Relaxed structures from a DFT study of Ga on Ge's site next to a vacancy of Ge in Ge (Fd-3m)

They can include metastable forms and reference structures, such as a clean host or a free molecule. Learned potentials proposed many of the starting structures, and made any amorphous part.

A periodic cell (GaGe254, charge -1), relaxed in r2SCAN:
255
Lattice="-11.352 11.352 11.352 11.352 -11.352 11.352 11.352 11.352 -11.352" pbc="T T T"
Ge 12.762 9.937 -9.929
Ge 9.905 12.781 -9.905
Ge 8.513 8.512 -8.514
Ge 11.336 11.353 -8.508
Ge 8.466 14.181 -8.467
Ge 12.764 7.097 -7.099
Ge 9.906 9.947 -7.085
Ge 6.984 12.866 -6.984
Ge 14.187 5.679 -5.68
Ge 5.689 8.498 -5.69
Ge 11.338 8.521 -5.682
Ge 8.46 11.372 -5.687
Ge 5.393 14.018 -5.392
Ge 12.767 4.263 -4.258
Ge 4.255 7.101 -4.256
Ge 9.912 7.109 -4.261
Ge 12.762 9.932 -4.257
Ge 7.023 9.978 -4.255
Ge 9.899 12.773 -4.263
Ge 7.041 15.587 -4.347
Ge 5.373 11.432 -3.084
Ge 11.335 11.36 -2.852
Ge 8.457 14.207 -2.877
Ge 2.834 2.833 -2.835
Ge 8.521 2.836 -2.835
Ge 14.189 2.844 -2.834
Ge 19.857 2.831 -2.833
Ge 5.672 5.671 -2.845
Ge 11.343 5.686 -2.838
Ge 17.023 5.672 -2.835
Ge 2.811 8.481 -2.812
Ge 8.476 8.537 -2.849
Ge 14.187 8.515 -2.839
Ga 2.756 14.303 -2.757
Ge 6.959 12.755 -1.563
Ge 4.258 9.933 -1.459
Ge 1.457 12.711 -1.458
Ge 1.41 1.42 -1.411
Ge 7.112 1.419 -1.404
Ge 12.78 1.421 -1.41
Ge 18.439 1.418 -1.408
Ge 4.258 4.252 -1.42
Ge 9.94 4.255 -1.413
Ge 15.609 4.255 -1.41
Ge 1.405 7.063 -1.406
Ge 7.09 7.094 -1.426
Ge 12.768 7.094 -1.416
Ge 9.912 9.941 -1.436
Ge 4.319 15.619 -1.449
Ge 1.426 18.447 -1.427
Ge 8.437 11.363 -0.083
Ge 2.834 0.001 0.004
Ge 8.545 0.004 0.028
Ge 14.203 0.008 0.016
Ge 19.859 0.001 0.016
Ge -0.016 2.832 0.015
Ge 5.676 2.834 0.001
Ge 11.368 2.84 0.016
Ge 17.024 2.837 0.019
Ge 2.834 5.658 0.009
Ge 8.515 5.675 -0.003
Ge 14.192 5.675 0.013
Ge -0.004 8.502 0.004
Ge 5.668 8.511 -0.016
Ge 11.341 8.521 -0.009
Ge 2.838 11.311 -0.002
Ge 0.034 14.167 -0.035
Ge 5.686 14.184 -0.022
Ge 2.86 17.022 -0.026
Ge 0.003 19.864 -0.004
Ge 7.104 -1.413 1.426
Ge 12.787 -1.411 1.439
Ge 18.436 -1.405 1.446
Ge 4.256 1.419 1.424
Ge 1.414 4.248 1.428
Ge 12.788 4.247 1.446
Ge 7.095 4.256 1.416
Ge -1.423 7.092 1.423
Ge 4.252 7.093 1.413
Ge 9.932 7.097 1.415
Ge 1.419 9.918 1.425
Ge 7.082 9.939 1.394
Ge -1.403 12.77 1.403
Ge 4.252 12.769 1.394
Ge 9.887 12.772 1.37
Ge 1.433 15.605 1.393
Ge -1.417 18.448 1.416
Ge 9.981 1.42 1.465
Ge 15.614 1.421 1.452
Ge 2.835 -2.836 2.836
Ge 8.526 -2.832 2.843
Ge 5.679 0.003 2.843
Ge 2.833 2.831 2.846
Ge 8.52 2.838 2.838
Ge -0.006 5.67 2.843
Ge 5.676 5.675 2.836
Ge 11.359 5.68 2.839
Ge -2.838 8.522 2.837
Ge 2.836 8.503 2.843
Ge 8.508 8.52 2.825
Ge 0.004 11.351 2.834
Ge 5.669 11.356 2.824
Ge 11.323 11.356 2.806
Ge -2.827 14.187 2.826
Ge 2.844 14.189 2.824
Ge 0.009 17.022 2.821
Ge 14.2 -2.815 2.875
Ge 11.434 0.011 2.914
Ge 17.038 0.021 2.892
Ge 14.228 2.855 2.895
Ge 12.777 7.114 4.245
Ge 9.925 9.94 4.247
Ge -4.25 12.77 4.249
Ge 1.426 12.772 4.249
Ge 7.09 12.772 4.249
Ge -1.409 15.604 4.248
Ge 4.256 15.612 4.25
Ge -4.251 18.431 4.25
Ge 7.1 -4.256 4.255
Ge 12.777 -4.258 4.261
Ge 4.256 -1.418 4.258
Ge 9.957 -1.413 4.269
Ge 15.605 -1.374 4.328
Ge 1.407 1.418 4.264
Ge 7.102 1.42 4.261
Ge 15.698 4.234 4.311
Ge -1.434 4.263 4.259
Ge 4.255 4.257 4.257
Ge 9.941 4.252 4.251
Ge -4.251 7.104 4.25
Ge 1.417 7.089 4.261
Ge 7.097 7.096 4.251
Ge -1.415 9.938 4.254
Ge 4.259 9.933 4.251
Ge 12.915 1.402 4.392
Ge 14.214 5.687 5.628
Ge 8.515 -5.677 5.675
Ge 14.196 -5.681 5.679
Ge 5.677 -2.838 5.675
Ge 11.367 -2.842 5.683
Ge 2.832 0.001 5.678
Ge 8.527 0.004 5.682
Ge -0.019 2.837 5.679
Ge 5.679 2.842 5.676
Ge 11.373 2.833 5.665
Ge -2.846 5.683 5.68
Ge 2.835 5.672 5.681
Ge 8.523 5.675 5.673
Ge -5.676 8.514 5.675
Ge 0.005 8.52 5.677
Ge 5.676 8.514 5.675
Ge 11.352 8.521 5.667
Ge -2.835 11.354 5.675
Ge 2.844 11.356 5.673
Ge 8.508 11.355 5.672
Ge -5.672 14.187 5.671
Ge 0.006 14.188 5.672
Ge 5.675 14.193 5.672
Ge -2.831 17.019 5.669
Ge 14.435 0.079 5.979
Ge 12.8 4.267 7.032
Ge 7.094 -7.095 7.096
Ge 4.256 -4.257 7.095
Ge 9.938 -4.26 7.099
Ge 7.1 -1.419 7.092
Ge 12.809 -1.42 7.094
Ge 4.256 1.424 7.093
Ge 9.957 1.417 7.1
Ge 1.409 4.255 7.094
Ge 7.101 4.26 7.095
Ge -7.094 7.093 7.093
Ge -1.419 7.104 7.089
Ge 4.257 7.095 7.096
Ge 9.938 7.1 7.091
Ge -4.255 9.937 7.094
Ge 1.426 9.939 7.094
Ge 7.093 9.935 7.095
Ge -7.095 12.771 7.094
Ge -1.413 12.772 7.095
Ge 4.258 12.776 7.095
Ge 9.927 12.771 7.096
Ge -4.253 15.605 7.094
Ge 11.342 -5.694 8.518
Ge 8.508 -2.848 8.515
Ge 5.679 0.004 8.507
Ge 11.353 -0.041 8.513
Ge 2.833 2.844 8.514
Ge 8.527 2.837 8.507
Ge -5.629 5.687 8.49
Ge -0.014 5.676 8.512
Ge 5.679 5.679 8.516
Ge 11.377 5.67 8.491
Ge -8.508 8.517 8.507
Ge -2.824 8.528 8.516
Ge 2.838 8.515 8.517
Ge 8.515 8.516 8.517
Ge -5.668 11.352 8.521
Ge 0.011 11.359 8.517
Ge 5.673 11.353 8.519
Ge 11.347 11.353 8.517
Ge 9.923 -7.104 9.938
Ge 7.09 -4.262 9.934
Ge 4.257 -1.413 9.925
Ge 9.926 -1.434 9.932
Ge 1.409 1.421 9.923
Ge 7.102 1.42 9.925
Ge -1.447 4.247 9.915
Ge 4.258 4.263 9.936
Ge 9.958 4.253 9.918
Ge -4.246 7.114 9.926
Ge 1.415 7.094 9.935
Ge 7.098 7.098 9.939
Ge -7.096 9.938 9.936
Ge -1.404 9.944 9.94
Ge 4.256 9.933 9.941
Ge 9.928 9.937 9.941
Ge 5.675 -2.832 11.346
Ge 2.834 0.007 11.34
Ge 8.517 -0.001 11.347
Ge -0.017 2.84 11.335
Ge 5.679 2.836 11.345
Ge -2.84 5.68 11.344
Ge 8.53 5.67 11.342
Ge 8.508 -5.682 11.357
Ge 2.837 5.686 11.36
Ge -5.668 8.521 11.351
Ge 0.009 8.521 11.363
Ge 5.681 8.521 11.366
Ge 7.093 -7.089 12.785
Ge 4.263 -4.248 12.77
Ge 1.411 -1.408 12.755
Ge 7.097 -1.414 12.766
Ge 4.257 1.42 12.764
Ge -4.252 4.252 12.762
Ge 1.412 4.255 12.764
Ge 7.103 4.252 12.76
Ge -7.092 7.1 12.765
Ge -1.415 7.097 12.772
Ge 4.26 7.109 12.791
Ge 5.671 -5.669 14.198
Ge 2.835 -2.824 14.175
Ge 5.676 0.002 14.186
Ge -2.839 2.839 14.184
Ge 2.834 2.836 14.183
Ge -5.673 5.675 14.18
Ge 0.002 5.675 14.189
Ge 5.682 5.667 14.182
Ge 4.257 -1.415 15.606
Ge 1.403 1.42 15.591
Ge -1.417 4.256 15.608
Ge 4.257 4.253 15.604
Ge 2.83 0 17.019
Ge -0.002 2.834 17.027
Ge 1.415 -1.414 18.447
Ge 1.419 4.252 18.445

A periodic cell (GaGe254, net moment 1 μB), relaxed in r2SCAN:
255
Lattice="-11.352 11.352 11.352 11.352 -11.352 11.352 11.352 11.352 -11.352" pbc="T T T"
Ge 12.767 9.932 -9.933
Ge 9.915 12.772 -9.916
Ge 11.344 11.35 -8.512
Ge 8.486 14.187 -8.487
Ge 9.921 9.937 -7.091
Ge 7.03 12.813 -7.031
Ge 14.188 5.677 -5.679
Ge 5.684 8.515 -5.685
Ge 11.345 8.516 -5.68
Ge 8.486 11.355 -5.683
Ge 5.494 14.032 -5.495
Ge 7.097 4.256 -4.258
Ge 12.765 4.263 -4.26
Ge 4.257 7.106 -4.257
Ge 9.913 7.112 -4.261
Ge 15.608 7.094 -4.258
Ge 12.766 9.932 -4.258
Ge 9.912 12.771 -4.261
Ge 7.05 15.574 -4.292
Ge 4.257 18.443 -4.257
Ge 7.03 9.987 -4.248
Ge 5.453 11.483 -3.039
Ge 8.487 14.196 -2.851
Ge 2.835 2.835 -2.835
Ge 8.516 2.837 -2.838
Ge 14.187 2.843 -2.837
Ge 19.862 2.834 -2.836
Ge 5.671 5.675 -2.844
Ge 11.342 5.686 -2.839
Ge 17.023 5.672 -2.838
Ge 2.825 8.506 -2.825
Ge 8.482 8.539 -2.843
Ga 2.736 14.293 -2.736
Ge 4.262 9.964 -1.466
Ge 7.008 12.761 -1.509
Ge 1.413 1.417 -1.413
Ge 7.106 1.42 -1.41
Ge 12.777 1.42 -1.415
Ge 18.444 1.417 -1.414
Ge 4.257 4.255 -1.421
Ge 9.934 4.257 -1.419
Ge 15.608 4.254 -1.415
Ge 1.412 7.082 -1.413
Ge 7.089 7.098 -1.427
Ge 12.768 7.096 -1.42
Ge 9.92 9.94 -1.431
Ge 1.435 12.711 -1.436
Ge 4.316 15.606 -1.438
Ge 1.426 18.44 -1.426
Ge 8.467 11.354 -0.05
Ge 2.836 -0.001 0.002
Ge 8.533 0 0.017
Ge 14.199 0.006 0.008
Ge 19.863 -0.002 0.007
Ge -0.01 2.835 0.01
Ge 5.674 2.835 -0.002
Ge 11.359 2.838 0.006
Ge 17.024 2.834 0.008
Ge 2.836 5.668 0.003
Ge 8.513 5.676 -0.003
Ge 14.19 5.675 0.005
Ge -0.003 8.507 0.002
Ge 5.674 8.526 -0.022
Ge 11.346 8.517 -0.007
Ge 2.838 11.319 0.005
Ge 0.021 14.171 -0.021
Ge 5.694 14.186 -0.004
Ge 2.855 17.015 -0.021
Ge 0.004 19.86 -0.004
Ge 7.1 -1.415 1.424
Ge 12.783 -1.412 1.432
Ge 18.443 -1.415 1.431
Ge 4.256 1.418 1.42
Ge 9.963 1.423 1.447
Ge 15.613 1.419 1.44
Ge 1.416 4.251 1.423
Ge 7.091 4.258 1.413
Ge 12.776 4.255 1.428
Ge 18.444 4.255 1.426
Ge -1.423 7.09 1.423
Ge 4.252 7.103 1.407
Ge 9.929 7.099 1.413
Ge 15.608 7.09 1.426
Ge 1.418 9.917 1.429
Ge 7.085 9.939 1.405
Ge -1.413 12.768 1.412
Ge 4.253 12.77 1.404
Ge 9.904 12.775 1.389
Ge 1.428 15.603 1.402
Ge -1.417 18.446 1.416
Ge 8.52 -2.835 2.841
Ge 5.676 0.001 2.84
Ge 2.836 2.834 2.841
Ge 8.512 2.838 2.834
Ge -0.003 5.672 2.84
Ge 5.677 5.68 2.831
Ge 11.354 5.678 2.837
Ge -2.838 8.515 2.838
Ge 2.837 8.505 2.845
Ge 8.51 8.517 2.831
Ge 0.002 11.35 2.836
Ge 5.67 11.356 2.831
Ge 11.335 11.352 2.819
Ge -2.832 14.19 2.832
Ge 2.841 14.188 2.831
Ge 0.006 17.023 2.826
Ge -2.837 19.863 2.836
Ge 2.835 19.864 2.835
Ge 14.194 -2.813 2.87
Ge 11.402 0.002 2.884
Ge 17.035 0.004 2.865
Ge 14.202 2.844 2.864
Ge 17.03 5.664 2.853
Ge 9.929 4.256 4.246
Ge 12.773 7.11 4.243
Ge 7.099 -4.255 4.258
Ge 12.778 -4.254 4.263
Ge 4.257 -1.42 4.256
Ge 9.947 -1.412 4.267
Ge 15.6 -1.365 4.322
Ge 1.413 1.417 4.259
Ge 7.097 1.419 4.259
Ge 12.861 1.41 4.343
Ge 15.643 4.223 4.301
Ge -1.427 4.255 4.26
Ge 4.255 4.259 4.254
Ge -4.258 7.095 4.258
Ge 1.417 7.087 4.263
Ge 7.094 7.096 4.253
Ge -1.418 9.933 4.257
Ge 4.258 9.932 4.255
Ge 9.928 9.937 4.251
Ge -4.253 12.771 4.253
Ge 1.422 12.771 4.253
Ge 7.093 12.771 4.255
Ge -1.414 15.608 4.251
Ge 4.256 15.609 4.254
Ge -4.254 18.443 4.254
Ge 1.416 18.446 4.253
Ge 14.2 5.686 5.644
Ge 8.521 -5.671 5.675
Ge 14.196 -5.677 5.68
Ge 5.675 -2.838 5.676
Ge 11.374 -2.826 5.677
Ge 2.835 0 5.676
Ge 8.52 0.004 5.681
Ge -0.009 2.834 5.679
Ge 5.678 2.841 5.675
Ge 11.356 2.834 5.658
Ge -2.853 5.664 5.674
Ge 2.837 5.672 5.68
Ge 8.518 5.675 5.674
Ge -5.678 8.513 5.677
Ge -0.003 8.51 5.675
Ge 5.676 8.514 5.676
Ge 11.352 8.516 5.671
Ge -2.836 11.353 5.675
Ge 2.839 11.352 5.673
Ge 8.511 11.353 5.676
Ge -5.674 14.189 5.674
Ge 0.002 14.19 5.673
Ge 5.677 14.193 5.673
Ge -2.836 17.026 5.671
Ge 14.391 0.131 5.898
Ge 12.79 4.254 7.035
Ge 7.098 -7.093 7.097
Ge 12.773 -7.097 7.095
Ge 9.945 -4.249 7.1
Ge 7.096 -1.42 7.093
Ge 12.818 -1.388 7.09
Ge 4.256 1.421 7.095
Ge 9.947 1.418 7.099
Ge 1.415 4.254 7.095
Ge 7.098 4.257 7.095
Ge -1.426 7.09 7.096
Ge 4.257 7.094 7.096
Ge 9.937 7.094 7.091
Ge -4.255 9.936 7.094
Ge 1.419 9.932 7.096
Ge 7.096 9.932 7.095
Ge -7.095 12.772 7.095
Ge -1.416 12.772 7.094
Ge 4.257 12.773 7.096
Ge 9.931 12.77 7.096
Ge 11.349 -5.683 8.516
Ge 2.837 -2.838 8.512
Ge 8.507 -2.847 8.515
Ge -0.008 0.006 8.505
Ge 5.678 0 8.513
Ge 11.347 -0.033 8.514
Ge 2.837 2.843 8.517
Ge 8.521 2.836 8.51
Ge -5.645 5.685 8.504
Ge -0.005 5.674 8.513
Ge 5.679 5.677 8.515
Ge 11.372 5.663 8.496
Ge -8.511 8.513 8.51
Ge -2.827 8.524 8.515
Ge 2.839 8.514 8.515
Ge 8.517 8.512 8.517
Ge -5.671 11.35 8.518
Ge 0.007 11.357 8.514
Ge 5.675 11.352 8.517
Ge 11.35 11.351 8.516
Ge 9.928 -7.101 9.936
Ge 7.089 -4.265 9.934
Ge 4.256 -1.42 9.932
Ge 9.922 -1.435 9.933
Ge 1.415 1.42 9.927
Ge 7.098 1.419 9.93
Ge -1.429 4.255 9.928
Ge 4.259 4.263 9.939
Ge 9.95 4.251 9.924
Ge -4.244 7.11 9.931
Ge 1.42 7.096 9.936
Ge 7.099 7.094 9.936
Ge -7.095 9.935 9.934
Ge -1.407 9.942 9.938
Ge 4.258 9.932 9.937
Ge 9.932 9.932 9.937
Ge 2.838 0.005 11.345
Ge 8.516 -0.002 11.35
Ge -0.007 2.838 11.344
Ge 5.679 2.838 11.35
Ge -2.837 5.678 11.35
Ge 8.525 5.671 11.346
Ge 8.511 -5.68 11.354
Ge 5.677 -2.841 11.354
Ge 2.838 5.686 11.362
Ge -5.672 8.516 11.351
Ge 0.006 8.517 11.358
Ge 5.68 8.516 11.358
Ge 1.414 -1.41 12.759
Ge 7.094 -1.419 12.77
Ge 4.258 1.42 12.768
Ge -4.246 4.256 12.775
Ge 1.418 4.257 12.77
Ge 7.1 4.256 12.765
Ge -7.092 7.095 12.767
Ge -1.414 7.099 12.774
Ge 4.261 7.112 12.79
Ge 2.837 -2.828 14.179
Ge 5.676 0.001 14.188
Ge -2.835 2.838 14.192
Ge 2.838 2.837 14.187
Ge -5.674 5.675 14.185
Ge 0.003 5.676 14.19
Ge 5.68 5.674 14.187
Ge 4.257 -1.416 15.607
Ge 1.41 1.42 15.598
Ge -1.413 4.258 15.613
Ge 4.258 4.256 15.607
Ge 2.833 -0.001 17.023
Ge 0.001 2.835 17.03
Ge 1.418 -1.417 18.447

A periodic cell (GaGe254, charge -1, net moment 2 μB), relaxed in r2SCAN:
255
Lattice="-11.352 11.352 11.352 11.352 -11.352 11.352 11.352 11.352 -11.352" pbc="T T T"
Ge 9.914 12.771 -9.914
Ge 8.513 8.514 -8.513
Ge 11.344 11.348 -8.512
Ge 8.48 14.181 -8.481
Ge 7.087 7.108 -7.088
Ge 9.919 9.939 -7.088
Ge 7.024 12.804 -7.024
Ge 8.511 5.683 -5.68
Ge 14.188 5.676 -5.678
Ge 5.675 8.544 -5.676
Ge 11.344 8.516 -5.68
Ge 8.483 11.352 -5.675
Ge 5.476 14.006 -5.477
Ge 7.094 4.261 -4.258
Ge 12.765 4.262 -4.258
Ge 4.257 7.116 -4.257
Ge 9.914 7.113 -4.256
Ge 15.607 7.094 -4.257
Ge 12.765 9.933 -4.258
Ge 9.91 12.77 -4.257
Ge 7.043 15.552 -4.287
Ge 4.256 18.43 -4.257
Ge 7.024 10.003 -4.223
Ge 5.476 11.551 -3.022
Ge 2.834 2.839 -2.835
Ge 8.512 2.839 -2.839
Ge 14.186 2.84 -2.837
Ge 19.864 2.836 -2.836
Ge 5.671 5.685 -2.844
Ge 11.341 5.686 -2.84
Ge 17.023 5.671 -2.837
Ge 2.835 8.536 -2.835
Ge 8.48 8.546 -2.847
Ge 14.187 8.514 -2.839
Ge 11.342 11.356 -2.844
Ge 8.491 14.192 -2.835
Ge 2.842 19.858 -2.842
Ga 2.748 14.279 -2.749
Ge 4.286 9.984 -1.476
Ge 7.043 12.741 -1.476
Ge 1.413 1.418 -1.414
Ge 7.097 1.419 -1.417
Ge 12.774 1.419 -1.415
Ge 18.446 1.418 -1.414
Ge 4.256 4.261 -1.423
Ge 9.932 4.258 -1.419
Ge 15.608 4.253 -1.415
Ge 1.422 7.1 -1.423
Ge 7.091 7.104 -1.424
Ge 12.769 7.095 -1.419
Ge 9.923 9.936 -1.424
Ge 1.439 12.707 -1.44
Ge 4.32 15.587 -1.44
Ge 1.427 18.429 -1.428
Ge 2.836 -0.003 0
Ge 8.521 0.001 0.006
Ge 14.196 0.004 0.009
Ge 19.863 -0.004 0.007
Ge -0.011 2.836 0.01
Ge 5.671 2.838 -0.005
Ge 11.353 2.839 0.003
Ge 17.023 2.831 0.009
Ge 2.836 5.678 -0.002
Ge 8.51 5.68 -0.005
Ge 14.188 5.673 0.003
Ge -0.001 8.51 0
Ge 5.669 8.535 -0.025
Ge 11.347 8.517 -0.005
Ge 2.845 11.318 0
Ge 8.492 11.358 -0.025
Ge 0.023 14.166 -0.024
Ge 5.708 14.182 0
Ge 2.861 17.004 -0.024
Ge 0.006 19.854 -0.006
Ge 7.097 -1.418 1.421
Ge 12.776 -1.416 1.428
Ge 18.439 -1.413 1.432
Ge 4.256 1.418 1.419
Ge 9.945 1.419 1.43
Ge 15.609 1.418 1.441
Ge 1.417 4.256 1.419
Ge 7.089 4.258 1.411
Ge 12.774 4.253 1.425
Ge 18.443 4.251 1.428
Ge -1.422 7.091 1.421
Ge 4.256 7.106 1.407
Ge 9.93 7.096 1.416
Ge 15.608 7.082 1.43
Ge 1.421 9.921 1.427
Ge 7.091 9.936 1.407
Ge -1.413 12.768 1.413
Ge 4.256 12.771 1.402
Ge 9.921 12.771 1.406
Ge 1.427 15.599 1.402
Ge -1.419 18.446 1.418
Ge 4.259 18.44 1.413
Ge 1.415 21.281 1.418
Ge 8.519 -2.835 2.841
Ge 5.676 0 2.839
Ge 2.835 2.836 2.839
Ge 8.508 2.839 2.829
Ge -0.005 5.67 2.841
Ge 5.674 5.681 2.83
Ge 11.351 5.676 2.835
Ge -2.842 8.508 2.841
Ge 2.836 8.505 2.843
Ge 8.51 8.517 2.833
Ge 0.001 11.347 2.837
Ge 5.672 11.355 2.829
Ge 11.345 11.353 2.83
Ge -2.834 14.19 2.833
Ge 2.842 14.185 2.83
Ge 0.005 17.021 2.826
Ge 2.836 19.861 2.833
Ge 14.198 -2.806 2.871
Ge 11.376 0.006 2.859
Ge 17.027 0 2.869
Ge 14.187 2.84 2.861
Ge 17.021 5.65 2.859
Ge 9.925 4.253 4.245
Ge 12.773 7.102 4.245
Ge 7.097 -4.256 4.258
Ge 12.775 -4.248 4.261
Ge 4.256 -1.421 4.255
Ge 9.944 -1.416 4.26
Ge 15.574 -1.349 4.327
Ge 1.413 1.418 4.258
Ge 7.097 1.418 4.258
Ge 12.827 1.389 4.308
Ge 15.638 4.2 4.308
Ge -1.429 4.251 4.261
Ge 4.256 4.259 4.254
Ge -4.261 7.083 4.26
Ge 1.416 7.087 4.262
Ge 7.093 7.096 4.254
Ge -1.421 9.93 4.258
Ge 4.257 9.933 4.254
Ge 9.931 9.933 4.254
Ge -4.256 12.77 4.255
Ge 1.419 12.772 4.254
Ge 7.094 12.77 4.254
Ge -1.418 15.612 4.254
Ge 4.255 15.608 4.254
Ge 1.415 18.445 4.254
Ge 11.351 2.83 5.643
Ge 14.197 5.675 5.643
Ge 8.521 -5.671 5.677
Ge 14.196 -5.667 5.68
Ge 5.676 -2.838 5.677
Ge 11.376 -2.817 5.682
Ge 2.835 -0.001 5.675
Ge 8.522 0.003 5.679
Ge -0.01 2.831 5.68
Ge 5.678 2.839 5.675
Ge -2.86 5.651 5.682
Ge 2.837 5.671 5.68
Ge 8.515 5.674 5.672
Ge -5.68 8.505 5.679
Ge -0.006 8.506 5.677
Ge 5.675 8.514 5.675
Ge 11.353 8.512 5.672
Ge -2.839 11.351 5.677
Ge 2.836 11.35 5.674
Ge 8.513 11.352 5.675
Ge -5.676 14.192 5.675
Ge -0.001 14.191 5.674
Ge 5.676 14.191 5.674
Ge 14.372 0.198 5.875
Ge 12.792 4.235 7.031
Ge 7.097 -7.094 7.095
Ge 12.774 -7.091 7.095
Ge 9.944 -4.246 7.095
Ge 7.097 -1.419 7.094
Ge 12.826 -1.369 7.065
Ge 4.256 1.419 7.096
Ge 9.949 1.419 7.095
Ge 1.414 4.253 7.095
Ge 7.097 4.256 7.096
Ge -1.431 7.082 7.095
Ge 4.257 7.094 7.096
Ge 9.939 7.088 7.092
Ge -4.258 9.929 7.094
Ge 1.416 9.93 7.095
Ge 7.096 9.93 7.095
Ge 12.771 9.929 7.096
Ge -7.096 12.771 7.096
Ge -1.419 12.771 7.095
Ge 4.256 12.771 7.095
Ge 11.353 -5.673 8.515
Ge 8.508 -2.847 8.515
Ge 5.678 -0.002 8.515
Ge 11.351 -0.034 8.506
Ge 2.836 2.84 8.517
Ge 8.521 2.833 8.51
Ge -5.643 5.675 8.506
Ge -0.004 5.674 8.515
Ge 5.678 5.676 8.515
Ge 11.375 5.652 8.491
Ge -2.83 8.519 8.515
Ge 2.839 8.514 8.516
Ge 8.518 8.509 8.515
Ge -5.675 11.349 8.515
Ge 11.351 11.349 8.515
Ge 0.004 11.356 8.515
Ge 5.676 11.351 8.516
Ge 9.932 -7.096 9.934
Ge 7.089 -4.265 9.935
Ge 4.256 -1.422 9.935
Ge 9.925 -1.431 9.93
Ge 1.414 1.419 9.929
Ge 7.097 1.419 9.932
Ge 9.95 4.247 9.924
Ge -1.426 4.253 9.929
Ge 4.257 4.262 9.938
Ge -4.246 7.102 9.93
Ge 1.418 7.095 9.934
Ge 7.098 7.093 9.936
Ge -7.097 9.93 9.933
Ge -1.412 9.938 9.935
Ge 4.257 9.933 9.938
Ge 9.934 9.929 9.936
Ge 2.836 0.003 11.347
Ge -0.004 2.839 11.35
Ge 8.525 5.669 11.346
Ge 8.51 -5.682 11.356
Ge 5.674 -2.846 11.358
Ge 8.515 -0.005 11.351
Ge 5.677 2.839 11.352
Ge -2.835 5.676 11.352
Ge 2.839 5.686 11.362
Ge -5.672 8.512 11.351
Ge 0.005 8.516 11.356
Ge 5.679 8.515 11.359
Ge 1.416 -1.415 12.763
Ge 7.093 -1.422 12.773
Ge 4.257 1.419 12.77
Ge -4.246 4.254 12.779
Ge 1.418 4.258 12.771
Ge 7.098 4.26 12.77
Ge -1.416 7.096 12.773
Ge 4.255 7.113 12.79
Ge 2.836 -2.833 14.181
Ge 5.674 -0.001 14.191
Ge -2.83 2.839 14.195
Ge 2.839 2.839 14.191
Ge -5.672 5.674 14.188
Ge 0.005 5.68 14.193
Ge 5.679 5.683 14.192
Ge 4.257 -1.423 15.61
Ge 1.416 1.419 15.606
Ge -1.412 4.259 15.614
Ge 4.257 4.261 15.609
Ge 2.836 -0.003 17.027
Ge 0.004 2.838 17.032
Ge -1.419 1.418 18.448
